Computed values

With r2SCAN, we obtain for Sr3Cu4Ga4 [Immm] an interband ε2 at 0.5 eV of 65, an interband ε2 at 0.75 eV of 44, an interband ε2 at 1 eV of 41, an interband ε2 at 1.25 eV of 29, an interband ε2 at 1.5 eV of 20 and an interband ε2 at 2 eV of 9.7.